When Hf(NH₃)Br on Hf/N-terminated HfN(100) is calculated with rev-vdW-DF2, the shortest bond from adsorbate Hf to surface N is 2.11 Å, the shortest bond from adsorbate Hf to surface Hf is 3.08 Å, the shortest bond from adsorbate Br to surface Hf is 2.86 Å, the Hf-Br bond length within the adsorbate is 2.66 Å, the Hf-N bond length within the adsorbate is 2.37 Å and the N-H bond length within the adsorbate is 1.03 Å.